crystal	space group	method	maximum local magnetic moment [Bohr magnetons]	magnetic polarization J [T]	magnitude of the spin polarization at the Fermi level [%]	E(lowest non-FM order) − E(FM) [meV per magnetic atom]
Y13Co6	Im-3	r2SCAN meta-GGA	0.99	0.06	35	28